Ti4C3N (Pm-3m) | r2SCAN | net magnetization 0.00 μ_B/atom
Sb3AsO2S4 (P-1) | r²SCAN+D4 | net magnetization 0.00 μ_B/atom